Calculations on Ru₂Ta₂C₃ [#12] with MACE-MPA-0 (machine-learned potential) yield a shear modulus (Hill average) of 98.04 GPa, a Young's modulus (Hill average) of 253.7 GPa, a Poisson's ratio (Hill average) of 0.294, a longitudinal speed of sound in a polycrystal of 5.241 km/s, a transverse speed of sound in a polycrystal of 2.831 km/s and an elastic Debye temperature of 415.1 K.